Computed values

Task: estimate the transition-state theory on r2SCAN+rVV10 result for the reaction O-H* + HfCl4 → O-HfCl3* + HCl at a full inhibitor layer of hexafluoroacetylacetone (enol) (bound by Hhfac + OH* → C5HO2F6* + H2O; 2.5 per nm²), less one molecule per cell, on amorphous HfO₂ with 6.7×10¹⁴ OH/cm² (cell footprint 1.19 nm², gas pressure set to 10 Pa) (remark: not checked against measurements; one patch of a glass that a learned potential made; the reference layer relaxed to a lower form; with estimated vibrations).
Answer: log10 of the net turnover frequency in s⁻¹ at 150 °C, neglecting competing reactions 2.1, log10 of the net turnover frequency in s⁻¹ at 250 °C, neglecting competing reactions 4.0 and log10 of the net turnover frequency in s⁻¹ at 350 °C, neglecting competing reactions 4.1